Task: estimate the DFT (PBE) result for FeCoB2 (space group Pmn21) (+1.2% shear strain between [001] and [100]).
Answer: density of states within about 0.2 eV of the Fermi energy 0.603 states/eV per atom, spin polarization near the Fermi level -66.20 %, maximum atom-resolved spin moment 1.254 μ_B, total energy per atom referenced to zero strain 0.677 meV/atom and σ_shear 2.300 GPa

Task: estimate the DFT (PBE) result for LiNbSe3 (space group R3c).
Answer: mean atomic volume 22.5 Å³ per atom

Task: estimate the MS2 result for PtNi3SiGe3 (space group Pm) (-0.8% biaxial strain in the (001) plane).
Answer: calculated bandgap 0.00 eV

Q: What does DFT (PBEsol) give for MoZrCN (space group P4/mmm) (on the lattice of HfZrCN)?
A: The bulk modulus K is 203 GPa.

Task: estimate the DFT (r2SCAN) result for ZrTiV2N4 (space group P2/m) (-1.2% biaxial strain in the (001) plane) (remark: doubtful).
Answer: mean atomic volume 9.6 Å³ per atom

Q: What does rev-vdW-DF2 give for HfSiCSn (space group P3m1)?
A: The density of states within about 0.2 eV of the Fermi energy is 0.574 states/eV per atom and the average electron speed at the Fermi level is 2.866 10⁵ m/s.

Task: estimate the MACE-MPA-0 (machine-learned potential) result for Rh2Cu (space group I4/mcm).
Answer: E_form 0.26 eV/atom

Task: estimate the DFT (r2SCAN) result for a nanosheet of GeSe (+0.75% uniaxial strain along a shortest lattice vector).
Answer: EA 3.33 eV

Task: estimate the PET-OMat-S (machine-learned potential) result for GdIr3 (space group R-3m).
Answer: C11 271.5 GPa, C12 189.3 GPa, C13 129.7 GPa, C33 344.5 GPa and C44 -24.72 GPa

Task: estimate the DFT (PBE) result for B20 OsSi.
Answer: calculated bandgap 0.53 eV
As measured, it has a band gap of 0.34 eV (cubic).

Q: What does HSE06@PBE give for a sheet of Sb2SeTe2 (+0.8% biaxial strain in its plane)?
A: The calculated minimum direct band gap is 1.176 eV.

Task: estimate the PET-OMAD-S+D3(BJ) (machine-learned potential) result for CsKTe (space group F-43m) (on the lattice of CsKSe).
Answer: isotropic shear modulus μ (Hill approximation) 1.69 GPa, aggregate Young's modulus Y (VRH) 4.97 GPa, C11 34.51 GPa, C12 26.15 GPa and C44 0.82 GPa

Task: estimate the PBE+D3(BJ) result for WReSe4 (space group P-6m2) (at 3 GPa).
Answer: unit cell dimension a 3.225 Å, unit cell dimension c 12.41 Å, density 10.19 g/cm3, mean nearest-neighbour (NN) spacing 2.522 Å, shortest Re–neighbor distance in the first coordination shell 2.520 Å and maximum first-shell Re–neighbour separation r_max 2.520 Å

Q: What does DFT (PBEsol) give for Nb3V2N5 (space group I4/mmm) (-0.5% biaxial strain in the (001) plane)?
A: The magnetic moment is 0.15 Bohr magnetons per atom.

Task: estimate the PBE+D4 result for CaB6 (space group Pm-3m) (+1.6% biaxial strain in the (110) plane) (remark: doubtful: it includes the strain energy of another functional's geometry).
Answer: total energy per atom referenced to zero strain 7.940 meV/atom

Q: What does PBE0@PBE give for a nanosheet of InSe?
A: The calculated bandgap is 3.12 eV.